Computed values

compound, case, functional, remark, result
reaction Ti(N(CH3)2)2(Cp)* → Ti(N(CH3)2)2* + (Cp)* on Al-terminated γ-TiAl(110), -, harmonic transition-state theory on RPBE//rev-vdW-DF2, may include the slab's own magnetism; the saddle has no imaginary mode on a rigid slab; DFT didn't follow the whole path, "log10 of the backward rate constant in s⁻¹ (300 °C, per site at unit coverages) 3.7"
c-[CCHCHCHCHCH]* + O* → c-[CCCHCHCHCH]* + OH* on Rh(111), -, optB88-vdW//rev-vdW-DF2, the same calculation in rev-vdW-DF2 missed its lab check, activation barrier from the separately adsorbed reactants 1.54 eV
Ta(CH3)2 adsorbed on N-terminated ε-TaN(10-11), -, optB88-vdW//rev-vdW-DF2, the same calculation in rev-vdW-DF2 missed its lab check, "formation energy (against Ta(s), CH4(g) and H2(g)) 0.34 eV"
amorphous SiO2 with 4.1 OH per nm², "reaction [C8H11O2Si]* + Ru(tmm)(CO)3 → [C8H11O2Si]Ru(tmm)(CO)2* + CO (Ru(tmm)(CO)3 = tricarbonyl(trimethylenemethane)ruthenium) at a full inhibitor layer of trimethoxy(phenyl)silane (bound by SiPh(OMe)3 + H* → SiC8H11O2* + CH4O; 2.1 per nm²), less one molecule per cell,, 1.45 nm² cell", optB88-vdW//r2SCAN+rVV10, not checked against measurements; an unconfirmed saddle; one patch of a glass that a learned potential made; the reference layer relaxed to a lower form; the slab has a lower form, transition-state energy (relative to the separated reactants) 1.41 eV; activation barrier (from the adsorbed state) 2.40 eV